- amorphous Si3N4 with 4.3 NH2 and 4.3 NH per nm², reaction N-H* + HfCl4 → N-HfCl3* + HCl at a full inhibitor layer of benzenethiol (bound by PhSH + NH2* → C6H5S* + NH3; 3.4 per nm²), 1.16 nm² cell: r2SCAN+rVV10 (remark: not checked against measurements; its edge-sharing tetrahedra may be unusually reactive; one patch of a glass that a learned potential made; the slab has a lower form) transition-state energy relative to the separated reactants 1.31 eV, surface reaction barrier starting from the adsorbed state 1.78 eV, change in transition-state energy due to the inhibitor (inhibited − uninhibited, most favorable site on each) 2.60 eV, reaction energy from the separated reactants to the adsorbed products 1.31 eV, overall reaction energy, separated reactants to separated products 1.54 eV
- non-crystalline HfO2 with 6.7 surface OH groups per square nanometer, reaction O-[C3H9Si]* + MoO2Cl2 → O-MoOCl2(O[C3H9Si])* at a full inhibitor layer of (dimethylamino)trimethylsilane (bound by SiMe3(NMe2) + H* → SiC3H9* + C2H7N; 2.5 per nm²), less one molecule per cell,, 1.19 nm² surface unit cell: r2SCAN+rVV10 (remark: not checked against measurements; one patch of a glass that a learned potential made) transition-state energy relative to the separated reactants 0.53 eV, surface reaction barrier starting from the adsorbed state 2.14 eV, reaction energy from the separated reactants to the adsorbed products -1.46 eV
- clean W(110), reaction AcOH → C2H3O2* + H* (by C-H scission; AcOH = acetic acid), 1.13 nm² surface unit cell: r2SCAN+rVV10 (remark: this method missed its lab check on barriers) transition-state energy relative to the separated reactants -1.29 eV
- amorphous SiO2 with 4.1 OH per nm², reaction O-H* + Ru(EtCp)2 → O-Ru(EtCp)* + EtCpH (Ru(EtCp)2 = bis(ethylcyclopentadienyl)ruthenium) at a full inhibitor layer of (diethylamino)trimethylsilane (bound by SiMe3(NEt2) + H* → SiC3H9* + C4H11N; 2.8 per nm²), 1.45 nm² cell: HSE06-D3(BJ)//r2SCAN+rVV10 (remark: not checked against measurements; from a constrained structure, not a true saddle; one patch of a glass that a learned potential made; the slab has a lower form) transition-state energy relative to the separated reactants 5.22 eV, surface reaction barrier starting from the adsorbed state 5.87 eV
- clean Ru(0001), reaction Hf(NMe2)4 → Hf(NMe2)3* + NMe2* (Hf(NMe2)4 = tetrakis(dimethylamido)hafnium) at a full inhibitor layer of trimethylamine (bound by NMe3 → C3H8N* + ½ H2; 3.2 per nm²), less one molecule per cell,, 1.57 nm² surface unit cell: r2SCAN+rVV10 (remark: not checked against measurements; from a constrained structure, not a true saddle; the inhibitors move aside, over an unknown barrier) transition-state energy relative to the separated reactants -0.55 eV, surface reaction barrier starting from the adsorbed state 0.54 eV, change in transition-state energy due to the inhibitor (inhibited − uninhibited, most favorable site on each) 2.65 eV
- non-crystalline Al2O3 with 7.2 surface OH groups per square nanometer, reaction O-H* + Ru(cymene)(chd) → O-Ru(cymene)(chd·H)* (Ru(cymene)(chd) = (1,3-cyclohexadiene)(p-cymene)ruthenium), 1.11 nm² surface unit cell: ωB97M-V//r2SCAN+rVV10 (remark: r2SCAN+rVV10 missed its lab check on barriers; a lower path may exist; crowded by its periodic images; one patch of a glass that a learned potential made; the saddle may be that of another motion; the slab has a lower form) transition-state energy relative to the separated reactants -0.43 eV
- bare TiN(100) surface, reaction [C4H9O3P]H* + Ru(EtCp)(dmpd) → [C4H9O3P]Ru(EtCp)* + Hdmpd (Ru(EtCp)(dmpd) = (2,4-dimethylpentadienyl)(ethylcyclopentadienyl)ruthenium) at a full inhibitor layer of butylphosphonic acid (bound by BuPO3H2 → PC4H10O3* + ½ H2; 5.6 per nm²), 1.78 nm² surface unit cell: optB88-vdW//r2SCAN+rVV10 (remark: not checked against measurements; from a constrained structure, not a true saddle) transition-state energy relative to the separated reactants 8.20 eV
- bare Cu(111), reaction [C2H5O]* + Hf(NEtMe)4 → NEtMe* + [C2H5O]Hf(NEtMe)3 (Hf(NEtMe)4 = tetrakis(ethylmethylamido)hafnium) at a full inhibitor layer of ethanol (bound by EtOH → C2H5O* + ½ H2; 4.7 per nm²), less one molecule per cell,, 1.48 nm² cell: optB88-vdW//r2SCAN+rVV10 (remark: not checked against measurements) transition-state energy relative to the separated reactants 0.00 eV, surface reaction barrier starting from the adsorbed state 1.24 eV, reaction energy from the separated reactants to the adsorbed products -1.14 eV, overall reaction energy, separated reactants to separated products -0.12 eV